Task: estimate the optB88-vdW result for Pb3Zn2SeSTe3 in Cm (remark: doubtful: it includes the strain energy of another functional's geometry).
Answer: ΔHf -0.40 eV per atom

Q: What does r2SCAN+SOC give for TiTaMo₆ intermetallic in Amm2?
A: The average volume per atom is 15.8 Å³ per atom.

Task: estimate the LDA result for hafnium platinum sulfide (HfPt₃S₈) in P-3m1 (+3% biaxial strain in the (0001) plane, other dimensions held).
Answer: computed energy gap 0.41 eV

Task: estimate the PBEsol result for platinum aluminum germanide (PtAlGe) in F-43m (on the lattice of PtAlSn).
Answer: DOS within ~0.2 eV of EF 0.370 states/eV per atom and mean carrier speed at the Fermi energy 8.425 10⁵ m/s

Q: What does LDA+SOC give for RbMoSeO6 in P312?
A: The DOS within ~0.2 eV of EF is 0.201 states/eV per atom.

Task: estimate the optB88-vdW result for lithium mercury thallium sulfide (LiHg₂TlS₄) in I-42m.
Answer: shear modulus (VRH average) 12.46 GPa, E_Hill 33.95 GPa, elastic stiffness c11 47.88 GPa, elastic stiffness c12 36.77 GPa, elastic stiffness c13 36.94 GPa and elastic stiffness c33 52.71 GPa

Task: estimate the HISS+SOC result for RbCa₂O₆At in R-3.
Answer: computed minimum direct energy gap 4.330 eV

Q: What does r2SCAN give for cesium magnesium hydride (Cs₂MgH₄) in I4/mmm (-2.4% biaxial strain in the (100) plane)?
A: The static dielectric constant κ is 9.6.

Task: estimate the PBEsol result for α-BeO (-2.25% uniaxial strain along [0001]).
Answer: computed energy gap 7.51 eV
Experiment gives unstrained BeO (P63mc) a band gap of 10.6 eV.

Task: estimate the PBEsol result for cesium calcium arsenide (CsCaAs) in P4/nmm (remark: without LO-TO splitting).
Answer: maximum zone-center phonon frequency (no LO-TO splitting) 217 cm-1

Q: What does PBEsol give for BaLaAgS3 in Cmcm?
A: The average electron effective mass is 0.87 m_0.

Q: What does HSE06 give for sodium palladium selenide (Na₂Pd₃Se₄) in Fmmm (remark: without LO-TO splitting)?
A: The maximum zone-center phonon frequency (no LO-TO splitting) is 264 cm-1.

Task: estimate the MACE-MPA-0 (machine-learned potential) result for Ni₂Pt₂Al intermetallic in C2/m (remark: without LO-TO splitting).
Answer: maximum zone-center phonon frequency (no LO-TO splitting) 279 cm-1

Task: estimate the LDA+U result for MgLa₂SiO₆ in R-3.
Answer: softest optical mode frequency at q = 0 (negative if unstable) 37.41 cm-1, mean electronic dielectric constant ε∞ 4.728, polarization-averaged long-wavelength refractive index 2.174 and birefringence (ne − no) -0.019

Task: estimate the PBEsol result for TiZr₂Ru intermetallic in I4/mmm.
Answer: DOS within ~0.2 eV of EF 0.971 states/eV per atom, shear modulus (VRH average) 63.41 GPa, E_Hill 164.6 GPa, elastic stiffness c11 217.4 GPa, elastic stiffness c12 125.8 GPa and elastic stiffness c13 91.01 GPa

Q: What does HSE06 give for cesium potassium palladium germanide (CsKPdGe₂) in P-6m2?
A: The ΔHf is -0.15 eV per atom.